Task: estimate the N12-SX result for a substitutional Hf impurity at the Sn site in Ba3Sn2O7 in I4/mmm, No. 139 (substitution level 1/4).
Answer: calculated widest band gap in the vicinity of the Fermi level 4.549 eV and calculated energy separation between the highest filled and lowest empty states 4.549 eV

Task: estimate the TM result for a substitutional Tl impurity at the In site in InPS3Se in P1, No. 1 (16.7% Tl doping).
Answer: calculated widest band gap in the vicinity of the Fermi level 1.822 eV and calculated energy separation between the highest filled and lowest empty states 1.822 eV